Computed values

GGA-PBE gives a zirconium atom occupying a gallium lattice site (Zr_Ga) in rhombohedral Al3GaO6 in R3 (1 of 4 replaced) (remark: doubtful: it includes the strain energy of another functional's geometry) a substitution energy of -0.69 eV. DFT-LDA gives a tin atom occupying an indium lattice site (Sn_In) in trigonal InGa3Se2S2 in P3m1 (1 of 4 replaced) (remark: doubtful: it includes the strain energy of another functional's geometry) a substitution energy of 1.45 eV. DFT-LDA gives a silver atom occupying a mercury lattice site (Ag_Hg) in B2 LiHg (1 of 16 replaced) (remark: doubtful: it includes the strain energy of another functional's geometry) a substitution energy of 0.45 eV. MACE-MPA-0 (machine-learned potential) predicts that a bismuth atom occupying a silicon lattice site (Bi_Si) in zinc-blende SiGe (1 of 16 replaced) has a substitution energy of 0.93 eV. DFT-LDA gives a nickel atom occupying a rhodium lattice site (Ni_Rh) in tetragonal Zr2Rh in I4/mcm (1 of 8 replaced) (remark: doubtful: it includes the strain energy of another functional's geometry) a substitution energy of 0.56 eV. DFT-LDA gives an indium atom occupying a tin lattice site (In_Sn) in hexagonal Cu3Sn in P6_3/mmc (1 of 6 replaced) (remark: doubtful: it includes the strain energy of another functional's geometry) a substitution energy of 0.02 eV. MACE-MPA-0 (machine-learned potential) predicts that a germanium atom occupying an aluminum lattice site (Ge_Al) in 211 MAX phase Nb2AlC (1 of 8 replaced) has a substitution energy of 0.23 eV. MACE-MPA-0 (machine-learned potential) predicts that a sulfur atom occupying an oxygen lattice site (S_O) (4-fold site) in orthorhombic HfZr2TiO8 in Fmm2 (1 of 16 replaced) has a substitution energy of 3.97 eV. GGA-PBEsol gives a cobalt atom occupying an aluminum lattice site (Co_Al) in rhombohedral Sc2In2AlN5 in R3m (1 of 4 replaced) a substitution energy of 3.09 eV. DFT-LDA predicts that Pb substituting for Sn in A15 Nb3Sn in Pm-3n (1 in 8) (remark: doubtful: it includes the strain energy of another functional's geometry) has a substitution energy of 1.10 eV. PET-OMAD-S (machine-learned potential) gives an indium atom occupying a silicon lattice site (In_Si) (site 2 of 4) in orthorhombic Si3C2Ge in Pmm2 (1 of 12 replaced) a substitution energy of 0.50 eV. GGA-PBE predicts that a calcium atom occupying a barium lattice site (Ca_Ba) in rhombohedral BaPbSSe in R3m (1 of 7 replaced) has a substitution energy of 0.04 eV. MACE-MPA-0 (machine-learned potential) predicts that S substituting for Se in CdHg2SeTe2 in P3m1 (1 in 4) has a substitution energy of 0.27 eV. GGA-PBE gives a germanium atom occupying a silicon lattice site (Ge_Si) (site 2 of 2) in trigonal Pd2Si in P31m (1 of 9 replaced) a substitution energy of 0.65 eV. r²SCAN predicts that an oxygen atom occupying a nitrogen lattice site (O_N) (site 1 of 8) in monoclinic SiGe5N8 in Pm (1 of 16 replaced) has a substitution energy of -0.15 eV. DFT-LDA predicts that As substituting for S (site 5 of 8) in Ti2WMoS8 in P3m1 (1 in 24) (remark: doubtful: it includes the strain energy of another functional's geometry) has a substitution energy of 2.39 eV. MACE-MPA-0 (machine-learned potential) predicts that a lanthanum atom occupying an yttrium lattice site (La_Y) in hexagonal Laves phase YOs2 (1 of 12 replaced) has a substitution energy of 0.85 eV. r²SCAN+rVV10 gives a nitrogen atom occupying an arsenic lattice site (N_As) (next to 4 Ga) in rhombohedral InGa2AlAs4 in R3m (1 of 16 replaced) (remark: doubtful: it includes the strain energy of another functional's geometry) a substitution energy of 1.63 eV. SevenNet-0 (machine-learned potential) gives Br substituting for Cl in LaCl3 in P-3 (1 in 18) a substitution energy of 0.50 eV. GGA-PBEsol gives N substituting for O in rutile GeO2 in P42/mnm (1 in 16) a substitution energy of 4.28 eV. SevenNet-0 (machine-learned potential) predicts that C substituting for N (next to 2 Ge and 1 Si) in Ge3Si3N8 in R3 (1 in 16) has a substitution energy of 2.86 eV. GGA-PBEsol gives a carbon atom occupying a germanium lattice site (C_Ge) in triclinic GeSi5 in P-1 (1 of 4 replaced) (remark: doubtful: it includes the strain energy of another functional's geometry) a substitution energy of 1.67 eV. GGA-PBEsol predicts that a germanium atom occupying an antimony lattice site (Ge_Sb) (site 3 of 5) in monoclinic Ga4AlSb5 in Cm (1 of 15 replaced) (remark: doubtful) has a substitution energy of 0.35 eV. PET-MAD-S 1.6 (machine-learned potential) predicts that a calcium atom occupying a strontium lattice site (Ca_Sr) in hexagonal SrGa2 in P6/mmm (1 of 8 replaced) has a substitution energy of 0.09 eV.